Calculated properties

AlPr7Cs24O24(010) (#8) was studied in r²SCAN (remark: perhaps lowered by a distortion), where its surface energy equals 0.3 J/m2.
Cu4Rh (#166) was studied in r²SCAN (remark: the magnetic order is undecided), where its largest atomic moment equals 0.26 μB, its magnetisation equals 0.05 T, its size of the spin polarisation at Fermi level equals 25 % and its lead of parallel spins over the best other order equals 3 meV per magnetic atom.
Within RPBE, Bi2Tl5Cs(001) (#71) (remark: relaxed again to an a axis 7% longer than its try's) is found to have an adsorption energy of C by RPBE of 4.90 eV.
Pu8P4HCl8 (#160) was studied in r2SCAN+rVV10 (remark: the magnetic order is undecided), where its largest atomic moment equals 4.89 μB, its magnetisation equals 0.00 T and its size of the spin polarisation at Fermi level equals 0.00 %.
Within rev-vdW-DF2, NbTe3(201) (#11) is found to have a surface energy of 0.2 J/m2.
RuCa35N12Te18 (#1) was studied in HSE, where its theoretical band gap equals 1.9 eV.
Within r2SCAN+rVV10, Bi3La4Te (#139) is found to have a formation energy of -1.5 eV/atom.
Within an optimally tuned hybrid (PBE-based, with a spin-orbit correction), SrSiN2 (#14) is found to have a theoretical excess of the least direct gap over the band gap, by the optimally tuned hybrid of 0.15 eV.
Within r²SCAN, AlTa3N (#63) is found to have an energy of the cheapest swap of two unlike atoms of 2.52 eV.
antiperovskite AlTi3N was studied in r2SCAN, harmonic, where its lowest optical phonon at Γ (negative if imaginary) by r2SCAN equals 137 cm⁻¹, its highest phonon at Γ without the LO shift by r2SCAN equals 640 cm⁻¹, its lowest phonon among the waves that double the cell (negative if imaginary) by r2SCAN equals -117 cm⁻¹, its most imaginary phonon (negative, or 0 if there is none) by r2SCAN equals -117 cm⁻¹ and its top of the phonon spectrum by r2SCAN equals 640 cm⁻¹.
Within r2SCAN with spin-orbit coupling, ordered Mg0.25Cd0.75Te (#215) is found to have a split-off energy of the valence edge in r2SCAN of 0.824 eV, a spin splitting at the valence edge in r2SCAN of 0.000 meV, a spin splitting at the conduction edge in r2SCAN of 0.000 meV, a linear coefficient of the conduction edge's spin splitting in r2SCAN of 0.00 eV Å and a share of Rashba's pattern in the conduction edge's spins in r2SCAN of 0.00 %.
rhombohedral Y2Fe17 (R-3m) was studied in r²SCAN, where its volume equals 14 Å³/atom.
Within r2SCAN+rVV10, against HSE06's band edges, germanium on the selenium site in ordered Hg0.25Zn0.75Se (#31) is found to have a defect's donor level, below the conduction-band bottom of 0.52 eV, a defect's acceptor level, above the valence-band top of 1.17 eV and a defect's deepest level, from the nearer band edge of 0.52 eV.
Within r²SCAN, a phosphorus interstitial in V5SiC2 (#140) is found to have a change of the cell's net moment with one P atom added of 0.00 μB.
Zr5ThN5 (#12) was studied in r²SCAN, where its density equals 8.01 g/cm³, its energy above competing phases equals 112 meV/atom, its cohesive energy equals 6.97 eV/atom and its states at Fermi level equals 0.40 per eV per atom.
AuPS4 (#2) was studied in HSE, where its theoretical band gap equals 1.9 eV.
defect chalcopyrite zinc thiogallate (#82) was studied in r²SCAN, where its formation energy equals -0.9 eV/atom.
Within HSE, IrAsSe (#198) is found to have a theoretical band gap of 2.1 eV.
MnZr8Hf2Sb5 (#97) was studied in r²SCAN, where its bulk modulus equals 117 GPa.
Within r2SCAN+rVV10, Co2CaSi3 (#139) is found to have a formation energy of -0.4 eV/atom.
Within r2SCAN+rVV10, Hf3Y5N8 (#166) is found to have a bulk modulus of 213 GPa.
Li12Pa3MoSe16 (P1) was studied in r²SCAN, where its volume equals 22 Å³/atom.
Ti16PtSi31 (C2) was studied in r²SCAN, where its net magnetic moment equals 0.0 μB/atom.
The (110) surface of ZnMnSi2O6 (P21/c) was studied in r2SCAN+U, where its surface energy equals 0.9 J/m2.